{"formula": "amorphous HfO2 film surface with an areal OH density of 6.7/nm²", "case": "reaction C2H3O2* + H2O → AcOH + OH* at a full inhibitor layer of acetic acid (bound by AcOH + OH* → C2H3O2* + H2O; 6.7 per nm²), cell footprint 1.19 nm²", "xc": "r2SCAN+rVV10", "remark": "this method missed its lab check on layers' densities and losses; a lower path may exist; an unconfirmed saddle; one patch of a glass that a learned potential made; the top comes before the co-reactant splits", "activation energy from the adsorbed state [eV]": 1.17, "apparent barrier (transition state vs. separated reactants) [eV]": 0.53}